DFT results

At the r²SCAN+rVV10 level, a loss peak (mostly the O-H stretch of OH bonded to Hf; the lower in wavenumber of 2 such) in the infrared difference spectrum (after less before, reacting groups only, field normal to the surface, 20 cm-1 line width) of the step Hf-O-H* + GaMe3 → Hf-O-GaMe2* + CH4 (earlier: HfCl4 binds at O-H and loses Cl as HCl, then H2O replaces the grafted group's Cl with OH, releasing HCl (three times)) on α-cristobalite SiO$_2$(101) with a single-silanol density of 4.9 nm⁻² (cell area 1.6 nm²) (remark: such values missed their lab check in r2SCAN+rVV10; the product may have lower forms) shows a harmonic vibrational frequency of 3807 cm^-1. At the r²SCAN level, $\mathrm{Au_{i}}$ in TiB$_2$ in P6/mmm, no. 191 (remark: not checked against measurements; may not be converged with the cell's size; it pushes an atom of B off its site) shows a dissolution energy of Au, referenced to bulk Au of 11.50 eV. According to harmonic transition-state theory on r²SCAN+rVV10//rev-vdW-DF2, cyclopentadienyl transfer from adsorbed Al(N(CH$_3$)$_2$)(Cp) to the Al/Ir-terminated IrAl(110) surface to leave adsorbed Al(N(CH$_3$)$_2$) (remark: the same calculation in rev-vdW-DF2 missed its lab check on barriers; an adsorbate's ring lies on the surface, and has nearly left its metal) has a log10(k$_f$/s⁻¹) at 200 °C of 8.2, a log10(k$_f$/s⁻¹) at 300 °C of 9.2 and a log10(k$_f$/s⁻¹) at 400 °C of 9.9. At the HSE level, an N vacancy near the interface of SiO2 on Si3N4 (model 2) (3-coordinated site (all Si) in amorphous Si$_3$N$_4$, 2.2 Å away from interface 2) (remark: one site in one model; not converged with the cell's size; this method missed its lab check) shows an effective correlation energy U_eff at charge state +2 of -2.11 eV and an effective correlation energy U_eff at charge state +1 of 2.73 eV.